Compound; Symmetry; Case; Theory; Result
Y₂Ni₂BiSb; R3m, no. 160; -; GGA-PBEsol; "lattice constant a 4.475 angstrom; lattice constant c 21.94 angstrom; crystal density 8.196 g/cc; average nearest-neighbor distance ⟨d_NN⟩ 2.705 angstrom"
KTiOTe; Pmm2, no. 25; under biaxial strain of -2% in the (010) plane; GGA-PBE; "lattice constant a 3.540 angstrom; unit-cell edge length b 4.909 angstrom; lattice constant c 6.201 angstrom; crystal density 3.554 g/cc; average nearest-neighbor distance ⟨d_NN⟩ 2.339 angstrom; smallest first-neighbour distance of titanium 1.916 angstrom"
Sc₂Ge₂Te₅; P3̄m1, no. 164; uniaxial strain ε = +0.5% along [11̄00]; rev-vdW-DF2; "lattice constant a 4.184 angstrom; lattice constant c 17.04 angstrom; crystal density 5.631 g/cc; average nearest-neighbor distance ⟨d_NN⟩ 2.917 angstrom; smallest first-neighbour distance of tellurium 2.844 angstrom; first-shell Te bond distance (max.) 3.073 angstrom"
ordered Sn₀.₃₇₅Si₀.₆₂₅; R3m, no. 160; under biaxial strain of -1% in the (0001) plane; GGA-PBE; "lattice constant a 4.144 angstrom; lattice constant c 41.28 angstrom; crystal density 4.030 g/cc; average nearest-neighbor distance ⟨d_NN⟩ 2.510 angstrom; smallest first-neighbour distance of tin 2.572 angstrom; first-shell Sn bond distance (max.) 2.632 angstrom"
ordered Ge₀.₅Si₀.₅O₂; Cc, no. 9; -; GGA-PBE; "lattice constant a 5.132 angstrom; unit-cell edge length b 8.873 angstrom; lattice constant c 8.517 angstrom; crystal density 2.822 g/cc; average nearest-neighbor distance ⟨d_NN⟩ 1.650 angstrom; cell angle beta (conventional cell) 91.50 deg"
Ta₂Nb₂CuAgAl₁₀; I4/mmm, no. 139; -; GGA-PBE; "lattice constant a 5.482 angstrom; lattice constant c 17.29 angstrom; crystal density 6.321 g/cc; average nearest-neighbor distance ⟨d_NN⟩ 2.729 angstrom; smallest first-neighbour distance of niobium 2.741 angstrom; first-shell Nb bond distance (max.) 2.954 angstrom"
TiNb₂CN₂; P3̄m1, no. 164; -; GGA-PBE; "lattice constant a 3.104 angstrom; lattice constant c 7.612 angstrom; crystal density 7.157 g/cc; average nearest-neighbor distance ⟨d_NN⟩ 2.171 angstrom"
K₂AgBiI₆; Fm3̄m, no. 225; at 2 GPa; GGA-PBE; "lattice constant a 11.80 angstrom; crystal density 4.676 g/cc; average nearest-neighbor distance ⟨d_NN⟩ 3.155 angstrom"
Pt₃SSe₅; P3m1, no. 156; under biaxial strain of +3% in the (0001) plane; PBE+D3(BJ); "lattice constant a 3.854 angstrom; lattice constant c 13.75 angstrom; crystal density 9.505 g/cc; average nearest-neighbor distance ⟨d_NN⟩ 2.529 angstrom; smallest first-neighbour distance of platinum 2.481 angstrom; first-shell Pt bond distance (max.) 2.545 angstrom"
YSc₆N₇; C2/m, no. 12; under biaxial strain of -2% in the (010) plane; GGA-PBEsol; "lattice constant a 13.70 angstrom; unit-cell edge length b 3.237 angstrom; lattice constant c 7.697 angstrom; crystal density 4.795 g/cc; average nearest-neighbor distance ⟨d_NN⟩ 2.192 angstrom; smallest first-neighbour distance of yttrium 2.284 angstrom"
V₂SiN₂S₂; P6̄m2, no. 187; under biaxial strain of -1.6% in the (0001) plane; GGA-PBE; "lattice constant a 2.972 angstrom; lattice constant c 10.43 angstrom; crystal density 4.625 g/cc; average nearest-neighbor distance ⟨d_NN⟩ 2.062 angstrom; smallest first-neighbour distance of nitrogen 1.716 angstrom; first-shell N bond distance (max.) 2.148 angstrom"
Ga₂AlPAs₂; P3m1, no. 156; uniaxial strain ε = +1.2% along [0001]; GGA-PBE; "lattice constant a 3.996 angstrom; lattice constant c 9.917 angstrom; crystal density 4.204 g/cc; average nearest-neighbor distance ⟨d_NN⟩ 2.439 angstrom; smallest first-neighbour distance of arsenic 2.463 angstrom; first-shell As bond distance (max.) 2.502 angstrom"